{"compound": "NiGeP₂", "space_group": "Immm", "method": "DFT-PBE", "V/N [Å³/atom]": 16.0}
{"compound": "BeSm₂CaO₅", "space_group": "Pnma", "method": "DFT-HSE06", "ΔE_f [eV atom⁻¹]": -3.23}